{"formula": "orthorhombic HfO2 (hafnium oxide)", "sg": "Pca21", "case": "pair made of a C-on-O substitution and a N-on-O substitution, charge 0, spin 1/2, on the O site with 4 Hf at a mean 2.18 Å and the O site with 4 Hf at a mean 2.18 Å, about C1 symmetry, nucleus: Hf with 6 O at 2.02 to 2.25 Å and 1 N at 2.53 Å, 3.6 Å from the atom with the most spin", "xc": "DD-PBE0 on HSE06 geometries", "remark": "the electron may be partly the host's own; the isotropic part lacks core polarization", "¹⁷⁷Hf isotropic hyperfine parameter a_iso [MHz]": 30.7, "¹⁷⁷Hf anisotropic hyperfine parameter b (A∥ = a + 2b) [MHz]": 2.78}
{"formula": "HfZrO4 (HZO)", "sg": "Pc", "case": "pair made of an Al-on-Zr substitution and a W-on-Hf substitution, polar orthorhombic phase, Hf and Zr in alternate (001) planes, charge -3, spin 1, about C1 symmetry, nucleus: Hf with 7 O at 2.07 to 2.22 Å, 3.31 Å from the atom with the most spin", "xc": "DD-PBE0 on HSE06 geometries", "remark": "hardly checked against measurements for such a metal; the isotropic part lacks core polarization", "¹⁷⁷Hf isotropic hyperfine parameter a_iso [MHz]": 5.28, "¹⁷⁷Hf anisotropic hyperfine parameter b (A∥ = a + 2b) [MHz]": 0.44}
{"formula": "tetragonal HfSiO4 (hafnium silicate)", "sg": "I41/amd", "case": "pair made of a P-on-Si substitution and a Ti-on-Hf substitution, charge -1, spin 1, about Cs symmetry, nucleus: Hf with 8 O at 2.12 to 2.31 Å, 3.6 Å from the atom with the most spin", "xc": "HSE06", "remark": "hardly checked against measurements for such a metal; the isotropic part lacks core polarization", "¹⁷⁷Hf isotropic hyperfine parameter a_iso [MHz]": 2.16, "¹⁷⁷Hf anisotropic hyperfine parameter b (A∥ = a + 2b) [MHz]": 0.12}